- bare Ru(0001), tricarbonyl(trimethylenemethane)ruthenium adsorbed on a full inhibitor layer of trichloro(propyl)silane (bound by Si(nPr)Cl3 → SiC3H7Cl* + 2 Cl*; 1.3 per nm²), 1.57 nm² cell: optB88-vdW//r2SCAN+rVV10 (remark: not checked against measurements; the inhibitors move aside, over an unknown barrier) non-dissociative adsorption energy (negative if bound) -1.16 eV
- amorphous Al2O3 with 7.2 F per nm², tricarbonyl(trimethylenemethane)ruthenium adsorbed, 1.11 nm² cell: optB88-vdW//r2SCAN+rVV10 (remark: not checked against measurements; one patch of a glass that a learned potential made; the slab has a lower form) non-dissociative adsorption energy (negative if bound) -1.22 eV
- a-SiO2 slab with 4.1 surface OH per nm², Mo(CO)6 adsorbed on a full inhibitor layer of methanesulfonic acid (bound by MeSO3H + OH* → CH3SO3* + H2O; 3.4 per nm²), cell footprint 1.45 nm²: rev-vdW-DF2//r2SCAN+rVV10 (remark: not checked against measurements; one patch of a glass that a learned potential made; the slab has a lower form) non-dissociative adsorption energy (negative if bound) -0.49 eV
- clean W(110), tetrakis(dimethylamido)hafnium adsorbed on a full inhibitor layer of butylamine (bound by BuNH2 → C4H10N* + ½ H2; 6.1 per nm²), less one molecule per cell,, cell footprint 1.48 nm²: rev-vdW-DF2//r2SCAN+rVV10 (remark: not checked against measurements) non-dissociative adsorption energy (negative if bound) -0.52 eV
- clean (100) surface of TiN, MoCl5 adsorbed on a full inhibitor layer of acetylacetone (enol) (bound by Hacac → C5H7O2* + ½ H2; 3.4 per nm²), less one molecule per cell,, cell footprint 1.78 nm²: optB88-vdW//r2SCAN+rVV10 (remark: not checked against measurements) non-dissociative adsorption energy (negative if bound) -2.95 eV
- NH2/NH-terminated amorphous Si3N4 (4.3 NH2/nm², 4.3 NH/nm²), (cyclopentadienyl)tris(dimethylamido)hafnium adsorbed on a full inhibitor layer of butyltrihydroxysilane (bound by Si(nBu)(OH)3 + NH2* → SiC4H11O3* + NH3; 3.4 per nm²), less one molecule per cell,, cell footprint 1.16 nm²: r2SCAN+rVV10 (remark: not checked against measurements; one patch of a glass that a learned potential made; the reference layer relaxed to a lower form; the slab has a lower form) non-dissociative adsorption energy (negative if bound) -1.13 eV